Y4SbTe3 (space group Pm-3m)
functional: r2SCAN+rVV10
DOS at EF: 0.48 per eV per atom

monoclinic Ba2Ag5Ga4 (space group C2/m)
functional: DFT (r2SCAN)
DOS at EF: 0.46 per eV per atom